First-principles data

* Ti4PdZn5 (P4/mmm): r2SCAN meta-GGA average volume per atom 15 Å³ per atom
* C10H8F3LiN4O (P-1): r2SCAN+rVV10 formation energy relative to the convex hull 360 meV/atom, energy of cohesion 4.91 eV/atom, volumetric mass density 1.60 g/cc
* Hf3ZrC2Te2 (P3m1): r2SCAN meta-GGA compression modulus 148 GPa
* BaLa2TeO7 (P2_1/c): r2SCAN meta-GGA formation energy relative to the convex hull 0.0 meV/atom, energy of cohesion 5.77 eV/atom, volumetric mass density 6.67 g/cc, ΔHf (incl. SOC) -2.851 eV/atom
* Mn4FeNi15 (P4/mmm): r2SCAN meta-GGA plasma frequency 5.47 eV, vF,rms 5.48 ×10⁵ m/s, resistivity–mean free path product (ρλ) 10.8 ×10⁻¹⁶ Ω m², minimum plasma energy ħω_p 5.38 eV, maximum Drude plasma frequency 5.51 eV, ρλ product along the best axis 10.2 ×10⁻¹⁶ Ω m²
* Ba2PbUO6 (Fm-3m): r2SCAN meta-GGA mean net atomic charge of Ba from Bader analysis 1.64 e, mean net atomic charge of Pb from Bader analysis 1.41 e, mean net atomic charge of U from Bader analysis 2.90 e, mean net atomic charge of O from Bader analysis -1.26 e
* LiCoAlF6 (P42nm): r2SCAN+U formation energy relative to the convex hull 0.0 meV/atom, volumetric mass density 3.71 g/cc
* Sr6Ir2In (Immm): r2SCAN meta-GGA Ir–Ir nearest-neighbor distance 2.51 Å, minimum Sr–Ir interatomic distance 3.09 Å, minimum Sr–In interatomic distance 3.41 Å